Computed values

compound & symmetry & system & theory & remark & result & measured \\
\hline
(11-20)-oriented rhombohedral In$_2$CTe surface & R3m, rhombohedral & d$_{slab}$ = 5.9 Å & PBEsol & - & electron affinity χ 4.3 eV & - \\
rhombohedral In$_2$SeS & R3m, rhombohedral & isolated sheet, thickness of 4 layers & PBE+D3(BJ) & doubtful & electron affinity χ 5.2 eV & - \\
orthorhombic lithium tetrabromoaluminate & Cmmm, #65 & - & PW91 & doubtful: it includes the strain energy of another functional's geometry & ΔH$_f$ -1.3 eV/atom & - \\
(100)-oriented orthorhombic PbCdS$_2$ surface & Pmn2$_1$, orthorhombic & d$_{slab}$ = 3.9 Å & LDA & - & electron affinity χ 4.2 eV & - \\
InGaTe$_2$ & - & point defect Ge$_\text{Ga}$ in a sheet, Ge doping level: 11.1% & r2SCAN & - & vertical distance between the top and bottom atoms 5.298 Å; avg. dopant–NN distance (4 neighbors) 2.764 Å; relative change in area per atom 0.879 % & - \\
(100)-oriented anatase-type ZrO$_2$ surface & - & d$_{slab}$ = 4.0 Å & HSE06@PBE & - & ionization potential 8.3 eV & - \\
orthorhombic InGa$_3$AlAs$_5$ & Imm2, orthorhombic & - & PBE & - & ΔH$_f$ -0.4 eV/atom & - \\
trigonal ZrNbSn$_4$S$_6$Se$_6$ & P3m1, trigonal & - & PBE+D3(BJ) & - & ΔH$_f$ -0.7 eV/atom & - \\
rhombohedral SiGe & R3m, rhombohedral & point defect Ga$_\text{Si}$ (site 1 of 5), Ga doping level: 6.67% & PBEsol & - & a 3.932 Å; c-axis length 47.80 Å; avg. dopant–NN distance (4 neighbors) 2.412 Å; volume change per atom 0.355 % & - \\
triclinic Sn$_3$MgO$_4$ & P-1, triclinic & - & HSE06 & - & computed E$_{gap}$ 1.7 eV & - \\
(11-20)-oriented rhombohedral In$_2$PSb surface & R3m, rhombohedral & d$_{slab}$ = 6.6 Å & PET-OMAD-S (machine-learned potential) & - & surface energy σ 0.5 J/m^2 & - \\
TiAs & P63/mmc & neutral As vacancy (site 1 of 2), 32-atom cell & PBEsol & - & electronic density of states near the Fermi level (within about 0.4 eV) 0.645 states/eV per atom & - \\
Ti2WSi6 & C2/m & - & PBEsol & - & volume 14 A^3/atom & - \\
(100)-oriented tetragonal MgCd$_4$S$_4$Te surface & I-4m2, tetragonal & d$_{slab}$ = 4.3 Å & PBE & - & mean distance to the closest neighbouring atom 2.486 Å; vertical distance between the film's topmost and bottommost nuclei 4.173 Å; minimum interatomic distance 2.376 Å & - \\
NaNO2 & Imm2 & (110) surface, 9.1 Å film & r2SCAN & - & ionization potential 6.0 eV & - \\
B20 RhGe & P213 & - & PBEsol & - & a 4.863 Å; ρ 10.14 g/cc; mean distance to the closest neighbouring atom 2.447 Å; minimum interatomic distance 2.447 Å & a = 4.862 Å (FeSi type (B20)); RhGe (orthorhombic, Pnma): density 9.7 g/cm³ \\